First-principles data

## AlIn3ScN5 in #160, ε_[1-100] = +2%, uniaxial
r²SCAN results
volume per atom: 14 Å³ per atom

## MgCN2 in R-3m, +1.5% shear strain between [11-20] and [1-100]
GGA-PBEsol results
minimum optical phonon frequency ω_min at the Γ point (imaginary modes negative): 251.8 cm^-1
ε∞ (isotropic average): 3.420
n∞ (orientational average): 1.849